Simulation summary

We ran rev-vdW-DF2 on MoO* → Mo* + O* on Si-terminated Mo3Si(110) (remark: the saddle has no imaginary mode on a rigid slab) and found that its Mo-O distance in the transition state (breaking bond) is 2.95 Å, its net Bader charge on the adsorbate in the transition state is -1.14 e and its zero-point correction to the forward barrier is -0.02 eV.
When MoO2N* decomposition to MoON* + O* over Mo/N-terminated β-Mo2N(001) is calculated with rev-vdW-DF2, the Mo-O distance in the transition state (breaking bond) is 2.48 Å, the magnitude of the transition state's imaginary frequency (rigid slab) is 148 cm-1, the net Bader charge on the adsorbate in the transition state is -1.84 e and the zero-point correction to the forward barrier is -0.04 eV.
When the bond scission of adsorbed MoO2F2 that gives MoOF2* and O* on molybdenum (111) is calculated with rev-vdW-DF2, the Mo-O distance in the transition state (breaking bond) is 2.77 Å, the magnitude of the transition state's imaginary frequency (rigid slab) is 167 cm-1, the net Bader charge on the adsorbate in the transition state is -2.44 e and the zero-point correction to the forward barrier is -0.03 eV.
When *MoOCl2 → *MoCl2 + *O on t-MoSi2(112) (tetragonal phase, Si-terminated) is calculated with rev-vdW-DF2, the Mo-O distance in the transition state (breaking bond) is 2.26 Å, the magnitude of the transition state's imaginary frequency (rigid slab) is 97 cm-1, the net Bader charge on the adsorbate in the transition state is -2.15 e and the zero-point correction to the forward barrier is -0.02 eV.